DFT results

Q: What does LAK give for the I$_{\mathrm{Se}}$ defect (site 2 of 4) in W$_3$NbSe$_8$ (Pmm2, orthorhombic) (1 out of 16)?
A: The density of states within about 0.4 eV of the Fermi level is 0.254 states/eV per atom.

Q: What does DFT-r2SCAN give for Mo substituting for Ti in Heusler TiCo2Sn (Fm-3m) (25% Mo)?
A: The density of states within about 0.4 eV of the Fermi level is 0.270 states/eV per atom, the spin polarisation near the Fermi level is 96.34 %, the net spin moment of the cell is 10 μB and the largest spin moment on one atom is 1.275 μB.

Task: estimate the DFT (LDA) result for Y$_3$Sb$_2$Se (P-3m1, trigonal).
Answer: density of states within about 0.4 eV of the Fermi level 0.314 states/eV per atom

Task: estimate the DFT-PBEsol result for the Cu$_{\mathrm{Ni}}$ defect (next to 4 Mn and 8 Ni) in GaNi$_6$Mn (P4/mmm, tetragonal) (1 out of 24).
Answer: density of states within about 0.4 eV of the Fermi level 1.040 states/eV per atom, spin polarisation near the Fermi level 4.61 %, net spin moment of the cell 19.48 μB and largest spin moment on one atom 3.057 μB

Q: What does DFT-HSE06 give for the neutral Va$_{\mathrm{Au}}$ defect in AgAuCa$_2$ (Fm-3m, cubic) (cell size N$_{atoms}$ = 32)?
A: The density of states within about 0.4 eV of the Fermi level is 0.562 states/eV per atom.

Q: What does DFT-PBEsol give for the neutral Va$_{\mathrm{V}}$ defect in Au$_2$Pd$_5$V (I4/mmm, tetragonal) (cell size N$_{atoms}$ = 32) (remark: doubtful: it relaxed to a cell whose proportions differ from the given one's by over 8%)?
A: The density of states within about 0.4 eV of the Fermi level is 0.880 states/eV per atom.

Q: What does SCAN+rVV10 give for a neutral Hf vacancy in HfMoN (P3m1) (27-atom cell)?
A: The density of states within about 0.4 eV of the Fermi level is 0.454 states/eV per atom.

Task: estimate the MS-B86bl result for AgPdMgSr (R3m, rhombohedral).
Answer: density of states within about 0.4 eV of the Fermi level 0.381 states/eV per atom

Q: What does DFT-r2SCAN give for the K$_{\mathrm{Ba}}$ defect (9-fold site) in MnBa$_3$Sb$_2$O$_6$ (P-3, trigonal) (1 out of 9)?
A: The density of states within about 0.4 eV of the Fermi level is 0.186 states/eV per atom, the spin polarisation near the Fermi level is 16.22 %, the net spin moment of the cell is 12.64 μB and the largest spin moment on one atom is 4.260 μB.

Task: estimate the DFT-r2SCAN result for the Ni$_{\mathrm{Pt}}$ defect (13-fold site) in AlPt$_6$Mg$_5$ (Immm, orthorhombic) (1 out of 12).
Answer: density of states within about 0.4 eV of the Fermi level 0.231 states/eV per atom

Task: estimate the mBEEF result for Al₉CuMoW (P312, No. 149).
Answer: density of states within about 0.4 eV of the Fermi level 0.453 states/eV per atom

Q: What does DFT-PBEsol give for Ru$_3$Ni$_3$Co$_2$Ge$_2$Si$_6$ (P1, triclinic)?
A: The density of states within about 0.4 eV of the Fermi level is 0.364 states/eV per atom and the energy of mixing from CoNi3GeSi3 and CoRu3GeSi3 in the R3 structure is -52.26 meV/atom.